Computed values

Compound, Space group, Theory, Remark, "Energy of mixing ΔE_mix (reference states: AgZnGaS₃ and AgZnInS₃, both in space group Cm) [meV atom⁻¹]"
GaInZn₂Ag₂S₆, P1, HSEsol, doubtful: it includes the strain energy of another functional's geometry, 1.789